First-principles data

Within r²SCAN, C14 Laves phase Li2Ca in No. 194 (geometry optimized at the r²SCAN level) is found to have a mean Fermi velocity of 6.80 ×10⁵ m/s. A Zn atom (bonded to 4 O; 3.19 Å from the defect) at interstitial H (charge -1; as H on metal; nearest metals Zn at 1.7 Å, In at 1.9 Å, Zn at 2.3 Å, Zn at 2.9 Å and Ga at 3.1 Å) in non-crystalline In–Ga–Zn oxide with [In]:[Ga]:[Zn] = 1:1:2 was studied in r²SCAN (remark: not checked against measurements; a learned potential made the glass; usually not the lowest form at this charge; includes a lasting rearrangement of the glass; without the cell's charged background, about 0.2 eV higher per unit of positive charge; with the core hole its sign may differ), where its initial-state Zn 1s binding-energy shift (relative to its element's mean in the defect-free film) equals 0.25 eV and its initial-state Zn 1s binding-energy shift (relative to the same atom without the defect) equals 0.13 eV. Within DD-PBE0, V_O defect in amorphous InGaZnO4 with a low density of 5.24 g/cm³ (independent structural model 7 with 168 atoms) (remark: a learned potential made the glass; not checked against measurements) is found to have a transition level below conduction band (+2/0, between each charge's most stable site) of 0.62 eV. Within ωB97M-V//ωB97X-D3(BJ), the gas-phase ion-pair formation e⁻ + SnCl4(thf) → SnCl3(thf)⁺ + Cl⁻ + e⁻ (thf: tetrahydrofuran) (remark: not checked against measurements) is found to have a thermochemical threshold energy at 0 K of 6.61 eV.